{"compound": "PdCuSn4", "space_group": "#123", "system": "+1.5% uniaxial strain along [001]", "method": "PET-OMat-S (machine-learned potential)", "atomic volume [Å3/atom]": 23}
{"compound": "CuAlF5", "space_group": "Immm", "method": "r2SCAN", "R at 589 nm [%]": 4.186, "n at 589 nm": 1.512, "extinction coefficient at 589 nm": 0.043, "n at 193 nm": 1.418, "extinction coefficient at 193 nm": 0.165}